ScGa2Al2N5 in No. 1
functional: DFT-PBEsol
remark: doubtful: it includes the strain energy of another functional's geometry
energy relative to the C2/m order: 10.22 meV/atom

ordered Mg0.5Zn0.5O in No. 2
functional: MACE-MPA-0 (machine-learned potential)
energy relative to the C2/m order: 0.599 meV/atom